Simulation summary

formula & symmetry & system & theory & result \\
\hline
monoclinic Cu$_2$SiS$_3$ & - & +1.5% isotropic strain within the (001) plane & CHGNet 0.3.0 (machine-learned potential) & total energy per atom referenced to zero strain 1.665 meV/atom; average in-plane normal stress (+ tensile, − compressive) 1.086 GPa \\
PtSnTe3S & P3m1 & - & r2SCAN+D3(BJ) & a 4.003 angstrom; c 11.35 angstrom; density 7.687 g/cc; average distance from each atom to its closest neighbor 2.728 angstrom; minimum first-shell coordination distance d$_{min}$ of S 2.703 angstrom; d$_{max}$ from S to its first coordination shell 2.703 angstrom \\